Simulation summary

1. monoclinic Pt4MoZrSi6 (space group Pm), +1.5% uniaxial strain along [001]: WC computed energy band gap 0.00 eV
2. orthorhombic H2Mg2SiO5 (space group Imm2): r2SCAN d_max from Si to its first coordination shell 1.643 Å